| compound | symmetry | case | method | remark | binding energy of the solute–vacancy pair (positive values mean binding) [eV] |
|---|---|---|---|---|---|
| cubic Al1 Ir1 | #221 | Mn diffusion via vacancies, on Al's site, paired with a vacancy of Al | optB86b-vdW on r²SCAN geometries | not checked against measurements | -0.14 |